{"compound": "amorphous Al2O3 surface bearing 7.2 OH groups per nm²", "system": "reaction [C6H5FN]* + MoCl5 → Cl* + [C6H5FN]MoCl4 at a full inhibitor layer of FC6H4NH2 (bound by FC6H4NH2 + OH* → C6H5NF* + H2O; 3.6 per nm²), 1.11 nm² cell", "method": "r2SCAN+rVV10", "remark": "not checked against measurements; one patch of a glass that a learned potential made; the slab has a lower form", "reaction energy (from the separated reactants to the separated products) [eV]": -0.11}
{"compound": "amorphous MoO3 with an OH density of 4.1 nm⁻², as a model of native Mo oxide", "system": "reaction O-H* + Hf(MeCp)2Me2 → O-Hf(MeCp)Me2* + MeCpH (Hf(MeCp)2Me2 = dimethylbis(methylcyclopentadienyl)hafnium), 1.46 nm² cell", "method": "optB88-vdW//r2SCAN+rVV10", "remark": "not checked against measurements; one patch of a glass that a learned potential made", "reaction energy (from the separated reactants to the separated products) [eV]": -1.00}
{"compound": "bare cubic TaN(100), distorted", "system": "reaction Hf(NMe2)4 → C8H23HfN4* + H* (by C-H scission, on the surface's metal atoms; Hf(NMe2)4 = tetrakis(dimethylamido)hafnium) at a full inhibitor layer of aniline (bound by aniline → C6H6N* + ½ H2; 3.9 per nm²), less one molecule per cell,, 1.54 nm² cell", "method": "r2SCAN+rVV10", "remark": "not checked against measurements; its electronic state is in doubt; the ideal slab's distortion is peculiar to this cell", "reaction energy (from the separated reactants to the adsorbed products) [eV]": -2.15}
{"compound": "Si(100)-(2×1), with one NH2 and one H on each dimer, and every NH2 on the same side of the row", "system": "reaction N-H* + HfCl4 → N-HfCl3* + HCl, 1.18 nm² cell", "method": "rev-vdW-DF2//r2SCAN+rVV10", "remark": "not checked against measurements; the adsorbed by-product has given its proton to another atom", "reaction energy (from the separated reactants to the adsorbed products) [eV]": -0.65, "desorption energy of the gaseous product [eV]": 1.12}